aqueous [Ru(C4H4NO2)(H2O)5]²⁺, octahedral, doublet, ligand bound by 1 amide N; ligand, in any protonation state: succinimidate by ωB97M-V/SMD//B3LYP-D4 with no outer waters => Wiberg bond order from Ru to the ligand's amide N 0.48, minimum Ru–water Wiberg bond order 0.27, maximum Ru–OH₂ Wiberg bond index 0.42